Calculated properties

With PET-OMat-S (machine-learned potential), we obtain for trigonal FePtNi [P3m1, #156] a V/N of 13.1 Å³/atom.

With MACE-MPA-0 (machine-learned potential), we obtain for tetragonal SrNi2As2 [I4/mmm, #139] (under biaxial strain of +1.2% in the (001) plane) a strain energy per atom of 1.723 meV/atom and a mean biaxial stress (tension positive) of 1.292 GPa.

With DFT-PBE, we obtain for rhombohedral ScInN2 [R-3m, #166] (+2.4% uniaxial deformation along [1-100], cell otherwise fixed) a static εr of 60.1.

Calculations on orthorhombic ZnGeN2 (under biaxial strain of +1.2% in the (001) plane) with DFT-PBE yield a longest center-to-vertex distance in the Zn coordination polyhedron of 2.094 Å and an εzz (z normal to the (001) plane) of -0.548 %.

Calculations on β-HGaO2 with WC yield a computed Eg (direct) of 3.334 eV. Measurements on HGaO2 (α, orthorhombic, Pnma) find an optical gap of 5.27 eV (direct allowed, sol-gel film on quartz annealed at 300 C, UV-VIS absorption).

With rVV10, we obtain for hexagonal CrNbS4 [P-6m2, #187] (+1% biaxial strain in (0001), no Poisson relaxation) (remark: doubtful) a density of electronic states g(E) within roughly 0.2 eV on either side of the Fermi level of 0.537 states/eV per atom, a strain energy per atom of 2.041 meV/atom and a mean biaxial stress (tension positive) of 2.026 GPa.

With DFT-r2SCAN, we obtain for a freestanding sheet of BN (under an in-plane biaxial strain of +0.8%) a computed Eg (direct) of 5.362 eV.

With PET-OMat-S (machine-learned potential), we obtain for monoclinic Cu2SnS3 (under biaxial strain of -2% in the (001) plane) a strain energy per atom of 6.349 meV/atom and a mean biaxial stress (tension positive) of -2.525 GPa.

With GFN1-xTB (tight binding), we obtain for orthorhombic GeSi2 [Imm2, #44] (external pressure of 0.5 GPa) a V/N of 22.6 Å³/atom.

Calculations on monoclinic WMoS4 [Pm, #6] (under biaxial strain of +1.2% in the (001) plane) with PBE+D3(BJ) yield a cell parameter a of 5.753 Å, a b-axis length of 3.224 Å, a lattice constant c of 11.57 Å, a crystal density of 6.347 g cm⁻³, a mean NN distance of 2.412 Å and a minimum first-shell distance around W of 2.388 Å.

Calculations on rhombohedral MgZnGe2O6 [R3, #146] (+2.4% uniaxial deformation along [11-20]) with DFT-PBEsol yield a strain energy per atom of 4.576 meV/atom and a uniaxial stress σ (positive in tension) of 6.468 GPa.

With DFT-PBEsol, we obtain for orthorhombic ZnSiN2 [Pna21, #33] a V/N of 10.3 Å³/atom.